an O vacancy with added F near the interface of amorphous SiO2 on amorphous InGaZnO4 (model 2), 1.8 Å into the amorphous SiO2 from interface 2 by HSE06 hybrid DFT (remark: one site in one model; shallow levels aren't counted) → stable charge across the gap of amorphous InGaZnO4 1 e